Computed values

Formula & System & Method & Remark & Binding energy to the surface (negative if bound) [eV] \\
\hline
GeH$_{4}$/C54-TiSi$_{2}$(001), clean surface & molecularly adsorbed at 0.64 per nm² & r2SCAN+rVV10 & not checked against measurements; partly dissociated, with a bond stretched by over 18%; the thin slab distorts; the surface is metastable, as it has a lower form; at best metastable, as a reacted form is lower in r2SCAN+rVV10 & -0.58 \\